First-principles data

GW (G₀W₀@PBE) predicts that YGaN$_{2}$ (#156) has a computed bandgap of 2.12 eV.

PET-OMat-S (machine-learned potential) gives Ti$_{7}$Co (#229) a wavenumber of the lowest-lying optical phonon at the Brillouin zone centre (negative if imaginary) of -142.5 cm⁻¹.

HLE17 predicts that Ag$_{3}$Cu$_{5}$ (#10) ((001) biaxial strain, ε$_{∥}$ = +3%, ε$_{⊥}$ = 0) (remark: doubtful: the k-mesh, or the interpolation on it, may be too coarse) has a DOS near E$_{F}$ (about ±0.2 eV) of 0.267 states/eV per atom.

PBEsol predicts that Nb$_{3}$W$_{2}$Mo$_{2}$ (#166) (remark: without LO-TO splitting) has an ω$_{max}$(Γ) of 256 cm⁻¹.

GW (G₀W₀@PBEsol) predicts that PbMg$_{4}$SSe$_{4}$ (#160) has a computed bandgap of 2.04 eV.

HSE06 gives Ca$_{2}$VInAl$_{2}$S$_{8}$ (#111) a magnetization M of 0.14 μ_B/atom.

PBEsol predicts that Cs4Ag2AsBi (Amm2) has an electron band mass of 0.27 m0.

PET-OMat-S (machine-learned potential) predicts that neptunium disilicide (NpSi$_{2}$) (#15) has a mean atomic volume of 18.1 Å³ per atom.

PET-OMat-S (machine-learned potential) gives AuPTe (#8) (-1.2% uniaxial strain parallel to [010]) (remark: doubtful: it relaxed to a cell whose proportions differ from the given one's by over 8%) a strain energy per atom of 0.889 meV per atom and a uniaxial stress σ (positive in tension) of -1.047 GPa.

HSE06 gives Mg$_{5}$ZnSe$_{3}$Te$_{3}$ (#156) (+0.75% (11$\bar{2}$0) biaxial strain) a strain along the (11$\bar{2}$0) plane normal of -0.681 %.

r2SCAN gives HgAl4Sb4Te (R3m) an electron band mass of 0.10 m0.

r2SCAN gives CaTiIrAl (#216) a G$_{H}$ of 50.26 GPa, a modulus of elasticity (Hill average) of 133.7 GPa, an elastic tensor component C$_{11}$ of 199.1 GPa, an elastic tensor component C$_{12}$ of 97.44 GPa and an elastic tensor component C$_{44}$ of 49.89 GPa.